First-principles data

YCuGa5 (P4/mmm) / r2SCAN / average Bader charge of Y: 1.51 e / average Bader charge of Cu: -0.37 e / average Bader charge of Ga: -0.23 e
SrPt2Ga5 (Immm) / r2SCAN / average Bader charge of Sr: 1.42 e / average Bader charge of Pt: -1.46 e / average Bader charge of Ga: 0.30 e
ordered Rb$_{0.75}$K$_{0.25}$Br (Pm$\bar{3}$m) / r2SCAN+rVV10 / average Bader charge of Rb: 0.83 e / average Bader charge of K: 0.85 e / average Bader charge of Br: -0.84 e
Pt$_{2}$Ca$_{8}$Sb (C2/m) / r2SCAN / average Bader charge of Ca: 1.18 e / average Bader charge of Pt: -3.52 e / average Bader charge of Sb: -2.41 e
chalcopyrite lithium aluminum telluride / r2SCAN+rVV10 / average Bader charge of Li: 0.88 e / average Bader charge of Al: 2.02 e / average Bader charge of Te: -1.45 e
Nb$_{3}$Ra$_{2}$FrO$_{10}$ (P4/mmm) / r2SCAN / average Bader charge of Fr: 0.92 e / average Bader charge of Ra: 1.63 e / average Bader charge of Nb: 2.80 e / average Bader charge of O: -1.26 e
VZn$_{2}$O$_{4}$ (Imma) / r2SCAN+U / average Bader charge of Zn: 1.36 e / average Bader charge of V: 2.21 e / average Bader charge of O: -1.24 e
W$_{2}$O$_{13}$P$_{3}$ (P2$_{1}$/c) / r2SCAN+U / average Bader charge of W: 3.06 e / average Bader charge of P: 3.91 e / average Bader charge of O: -1.37 e
In$_{2}$NiMg (Cmcm) / r2SCAN / average Bader charge of Mg: 1.55 e / average Bader charge of Ni: -1.10 e / average Bader charge of In: -0.22 e
Sr4Mn3Ge3O15 (P63/m) / r2SCAN+U / average Bader charge of Sr: 1.65 e / average Bader charge of Mn: 1.91 e / average Bader charge of Ge: 2.41 e / average Bader charge of O: -1.31 e
2H-vanadium ditelluride (P6$_{3}$/mmc) / r2SCAN+rVV10 / average Bader charge of V: 1.12 e / average Bader charge of Te: -0.56 e
Zn$_{4}$Pt$_{3}$Ni$_{2}$ (C2/m) / r2SCAN / average Bader charge of Ni: 0.12 e / average Bader charge of Pt: -0.77 e / average Bader charge of Zn: 0.52 e
antimony(III) telluride (Sb$_{2}$Te$_{3}$) (C2/m) / r2SCAN+rVV10 / average Bader charge of Sb: 0.56 e / average Bader charge of Te: -0.37 e
Ir$_{7}$Ca$_{3}$B$_{2}$ (R$\bar{3}$m) / r2SCAN / average Bader charge of Ca: 1.39 e / average Bader charge of Ir: -0.64 e / average Bader charge of B: 0.15 e
MoTa$_{2}$B$_{2}$ (P4/mbm) / r2SCAN / average Bader charge of Ta: 1.32 e / average Bader charge of Mo: -0.01 e / average Bader charge of B: -1.31 e
Al$_{3}$Cr$_{4}$V$_{2}$C$_{3}$ (C2/c) / r2SCAN / average Bader charge of V: 1.06 e / average Bader charge of Cr: 0.58 e / average Bader charge of Al: 0.12 e / average Bader charge of C: -1.60 e